DFT results

crystal & system & method & remark & result \\
\hline
amorphous InGaZnO$_{4}$ with a low mass density of 5.24 g cm⁻³ & Ga atom (bonded to 4 O; 2.83 Å from the defect) at an O vacancy (charge +2; the missing O was bonded to 1 In, 1 Ga and 1 Zn; nearest metals Ga at 2.4 Å, In at 2.5 Å, Zn at 2.6 Å, Ga at 2.8 Å and Zn at 3.3 Å) & HSE06 on r2SCAN geometries & such values missed their lab check; a learned potential made the glass & ⁷¹Ga quadrupolar coupling constant C_Q -13.5 MHz \\
amorphous form of Ga$_{2}$O$_{3}$ & Ga atom (bonded to 5 O; 3.84 Å from the defect) at interstitial H (charge -1; as H on metal; nearest metals Ga at 1.6 Å, Ga at 2.5 Å, Ga at 3.0 Å, Ga at 3.2 Å and Ga at 3.3 Å) & HSE06 on r2SCAN geometries & such values missed their lab check; a learned potential made the glass; usually not the lowest form at this charge; includes a lasting rearrangement of the glass & ⁷¹Ga quadrupolar coupling constant C_Q -9.7 MHz \\
amorphous indium-gallium oxide (1:5 In:Ga) & Ga atom (bonded to 4 O; to 5 O without the defect; 2.24 Å from the defect) at an O vacancy holding one H (charge -1; as H on metal; the missing O was bonded to 3 Ga; nearest metals Ga at 1.9 Å, Ga at 2.1 Å, Ga at 2.2 Å, Ga at 3.2 Å and Ga at 3.3 Å) & HSE06 on r2SCAN geometries & such values missed their lab check; a learned potential made the glass; metals trap two of the electrons, and in HSE06 such forms are almost never as stable as charge +1 & ⁷¹Ga quadrupolar coupling constant C_Q 22.1 MHz \\
amorphous InGaZnO_x (In/Ga/Zn molar ratio 2/1/3) & Ga atom (bonded to 4 O; 3.53 Å from the defect) at an O vacancy holding one H (charge +1; as H on metal; the missing O was bonded to 1 Ga and 3 Zn; nearest metals Zn at 1.8 Å, Zn at 2.0 Å, Zn at 2.3 Å, Ga at 2.9 Å and Zn at 3.4 Å) & HSE06 on r2SCAN geometries & such values missed their lab check; a learned potential made the glass & ⁷¹Ga quadrupolar coupling constant C_Q 5.5 MHz \\
amorphous Ga-Zn oxide (Ga:Zn = 1:1) & Ga atom (bonded to 4 O and 1 H; to 4 O without the defect; 1.86 Å from the defect) at an O vacancy holding one H (charge +1; as H on metal; the missing O was bonded to 2 Ga and 1 Zn; nearest metals Ga at 1.8 Å, Ga at 1.9 Å, Zn at 2.6 Å, Zn at 2.9 Å and Ga at 3.3 Å) & HSE06 on r2SCAN geometries & such values missed their lab check; a learned potential made the glass & ⁷¹Ga quadrupolar coupling constant C_Q -23.2 MHz \\
amorphous InGaZnO_x (In/Ga/Zn molar ratio 1/3/6) & Ga atom (bonded to 4 O; 3.27 Å from the defect) at an O vacancy holding one H (charge +1; as H on metal; the missing O was bonded to 1 Ga and 3 Zn; nearest metals Zn at 1.6 Å, Ga at 2.3 Å, Zn at 2.5 Å, Ga at 3.0 Å and Zn at 3.2 Å) & r2SCAN & such values missed their lab check; a learned potential made the glass & ⁷¹Ga quadrupolar coupling constant C_Q 10.1 MHz; quadrupolar asymmetry parameter η$_{Q}$ 0.52 \\
amorphous InGaZnO_x (In/Ga/Zn molar ratio 1/1/2) & Ga atom (bonded to 4 O; 3.55 Å from the defect) at an O vacancy (charge 0; the missing O was bonded to 1 Ga and 2 Zn; nearest metals Zn at 1.6 Å, Ga at 1.6 Å, Zn at 2.1 Å, Zn at 3.3 Å and Ga at 3.3 Å) & HSE06 on r2SCAN geometries & such values missed their lab check; a learned potential made the glass; includes a lasting rearrangement of the glass & ⁷¹Ga quadrupolar coupling constant C_Q -20.9 MHz \\
amorphous InGaZnO_x (In/Ga/Zn molar ratio 1/2/1) & Ga atom (bonded to 4 O at 1.81 to 1.91 Å), quenched, defect-free, sample ID 6 & HSE06 on r2SCAN geometries & such values missed their lab check; a learned potential made the glass & ⁷¹Ga quadrupolar coupling constant C_Q 18.9 MHz \\